Calculated properties

Q: What does DFT (PBEsol) give for a (11-20) slab of Ca4Ag2InGa [R-3m] (film 13.0 angstroms in thickness)?
A: The electronic DOS in a window of about ±0.2 eV centered on the Fermi energy is 0.667 states/eV per atom.

Task: estimate the MS1 result for the neutral O vacancy (site 3 of 3) in BaPtAs2O8 [C2/m] (36-atom cell, μi = μi(pure element)) (remark: doubtful: it includes the strain energy of another functional's geometry).
Answer: formation energy 2.1 eV

Q: What does WC give for the neutral Ga vacancy (site 1 of 2) in InGaSb2 [C222] (36-atom cell, μi = μi(pure element)) (remark: doubtful: it includes the strain energy of another functional's geometry)?
A: The formation energy is 0.8 eV.

Q: What does PBEsol+DMFT give for an Os-for-Fe substitution (9-fold site) in Fe3Al4 [I4/mmm] (substitution level 1/15)?
A: The largest local d moment surviving at long times in the paramagnet is 1.247 μ_B and the largest instantaneous d-shell moment m_inst is 2.028 μ_B.

When undoped ZnTa2O6 (Pbcn) is measured, the band gap is 4.36 eV.
Q: What does DD-r²SCANH give for Ru substituting for Zn in ZnTa2O6 [P42/mnm] (1 in 4)?
A: The theoretical maximum gap around the Fermi energy is 2.665 eV and the theoretical electronic gap between occupied and empty levels is 2.665 eV.

Task: estimate the DFT (r2SCAN) result for RuRh2Co2Al5 [P2/m].
Answer: volume per atom 12 A^3/atom

Task: estimate the hybrid DFT (HSE06) result for a Pt-for-Ni substitution in elpasolite Rb2NaNiF6 (substitution level 1/4) (remark: doubtful: the run may have ended in a false, metastable or unconverged electronic or spin state).
Answer: total magnetic moment per cell 4 μ_B and maximum local spin moment 1.286 μ_B

Task: estimate the DFT (r2SCAN) result for an As-for-Sb substitution in TiCu2Sb [P4/mmm] (substitution level 1/8).
Answer: lattice parameter along the a axis 3.877 Å, c 4.023 Å, average bond length at the dopant site (12 nearest neighbors) 2.739 Å and relative variation of the volume per atom -1.253 %

Q: What does DFT (r2SCAN) give for a Zr-for-Ti substitution in TiCoAl [I4mm] (substitution level 1/9)?
A: The substitution energy is 0.4 eV.

Q: What does DFT (PBEsol) give for a Sb-for-Sn substitution in Ag2La4HgSn [Pmmm] (substitution level 1/4)?
A: The substitution energy is -0.6 eV.

Q: What does DFT (PBEsol) give for Mg4PdAu2 [R-3m]?
A: The second-order elastic constant C33 is 125.3 GPa, the second-order elastic constant C44 is 35.29 GPa, the VRH Poisson's ratio is 0.306, the isotropic aggregate VP is 4.023 km/s, the shear sound speed (polycrystalline) is 2.127 km/s and the elastic Debye temperature θD is 268.2 K.

Task: estimate the r²SCAN+D3(BJ) result for HfZrS2Se2 [C2/m].
Answer: volume per atom 24 A^3/atom